Computed values

crystal; space group; method; shear modulus [GPa]; modulus of elasticity [GPa]
CaCd2As2; P-3m1; r2SCAN meta-GGA; 33; 82
PbFCl-type BaBrF; -; r2SCAN meta-GGA; 19; 50
In2Rb3Sb2; Immm, no. 71; DFT (PBEsol); 9; 24
Hg2CsBr4; P-1, no. 2; r2SCAN+rVV10; 6; 15